Computed values

Task: estimate the r2SCAN+U+rVV10 result for PbMnSn2Cl8 (space group P-1).
Answer: electron effective mass 1.60 m_e

Task: estimate the r²SCAN result for KLiNd2Mo4O16 (space group C2/c).
Answer: electron effective mass 16.00 m_e